Computed values

1. SrHgSn in P63mc: r2SCAN bulk elastic modulus 37 GPa
2. Cs2ZnMnF6 in P4/mmm, tetragonal: r2SCAN bulk elastic modulus 73 GPa
3. DyNi4B4 in P4_2/nmc, tetragonal: PBE bulk elastic modulus 209 GPa
4. Tm2Zr2O5Te2 in I4/mmm, tetragonal: r2SCAN+rVV10 bulk elastic modulus 54 GPa
5. Ag2Pb3Se4 in R-3m, rhombohedral: r2SCAN+rVV10 bulk elastic modulus 59 GPa
6. Eu2ON in P4/mmm: r2SCAN bulk elastic modulus 116 GPa
7. CsBiIn2O6 in P6_3/m, hexagonal: r2SCAN bulk elastic modulus 48 GPa
8. V2MoO8 in P2_1/m, monoclinic: r2SCAN+rVV10 bulk elastic modulus 91 GPa